## hydroxylated α-cristobalite SiO₂(101) (single silanols, 4.9 OH/nm²), band of the O-H stretch of OH bonded to Si (one mode per cell) at the reacting site after the step Hf-O-H* + ZnEt2 → Hf-O-ZnEt* + C2H6 (earlier: HfCl4 binds at O-H and loses Cl as HCl, then H2O replaces the grafted group's Cl with OH, releasing HCl (three times)), 1.6 nm² cell
r2SCAN+rVV10 results
remark: the product may have lower forms
mean length of the stretching bonds: 0.962 Å
Cartesian force constant between the bond's two atoms (along the bond): 49.6 eV/Å²